First-principles data

crystal & space group & theory & result \\
\hline
AlMgNaCl6 & P-31c & r2SCAN meta-GGA & electron mass m* in the basal (ab) plane 0.52 m_0; electron mass parallel to the c-axis 0.54 m_0 \\
CuRh2La2Ge3 & Amm2 & r2SCAN meta-GGA & unscreened free-carrier plasma energy ħω_p 3.26 eV; smallest eigenvalue of the unscreened plasma frequency tensor 2.47 eV; lowest-energy plasmon 14.66 eV; absorptance averaged over the solar spectrum in the opaque limit 49 %; visible light transmittance of a 10 nm film 31 %; spectral width of the hyperbolic regime 0.00 eV \\
PbKRbF6 & P-31c & r2SCAN meta-GGA & valence-band hole effective mass within the ab plane 48 m_0; hole eff. mass (c direction) 15 m_0 \\
Pd14GaAl & P4/mmm & r2SCAN meta-GGA & lightness in the CIE L*a*b* color space 85; CIELAB a* 1; b* coordinate in CIELAB colour space 5; CIE 1976 a,b chroma 5 \\